Simulation summary

amorphous Ta2O5 network, reaction Ta-O + H2 → Ta-H + H-O of one molecule with one Ta-O bond, at one 1.98 Å bond picked for a low transition state and for a low product, with the attacked Ta bonded to 5 O, and the leaving O to 2 Ta at an angle of 105° to the bond, before the molecule comes
functional: r²SCAN+rVV10
remark: a learned potential made the glass
net charge on the attacked Ta by Bader partitioning: 2.93 e
partial charge (Bader) on the leaving O: -1.16 e

amorphous Ta3N5 network, reaction Ta-N + H2O → Ta-OH + H-N of one molecule with one Ta-N bond, at one 2.06 Å bond picked for a low transition state, with the attacked Ta bonded to 6 N, and the leaving N to 3 Ta at angles of 103° and 119° to the bond, in the product
functional: r²SCAN+rVV10
remark: a learned potential made the glass; other bonds change too; the attacked bond doesn't fully break
net charge on the attacked Ta by Bader partitioning: 2.65 e
partial charge (Bader) on the leaving N: -1.49 e
Bader charge on the O atom of the molecule: -1.30 e
QTAIM charge of the transferred H atom: 0.44 e